Compound, Theory, E − E_initial [eV]
"Si: silicon with 1 As and 1 B added, and 1 Si removed, in charge state +1, structure 530ccc", r2SCAN meta-GGA, -0.98
"HfO2: monoclinic HfO2 with 3 C, 1 F and 1 H added, and 3 O removed, in charge state +2, structure f539df", PBEsol, -0.56